DFT results

Task: estimate the PBEsol+D3(BJ) result for orthorhombic InGa2AlSb4 (Pmm2, orthorhombic) (remark: doubtful: it includes the strain energy of another functional's geometry).
Answer: E_f -0.03 eV per atom

Q: What does r2SCAN+rVV10 give for Ti4AuAg (Cmmm)?
A: The E_f is -0.23 eV per atom.

Task: estimate the PBEsol result for tetragonal NaRhGa (P4/nmm, tetragonal).
Answer: E_f -0.29 eV per atom

Q: What does HSE06 give for RbAgF5 (C2/m) (remark: doubtful: it relaxed to a cell whose proportions differ from the given one's by over 8%)?
A: The E_f is -1.43 eV per atom.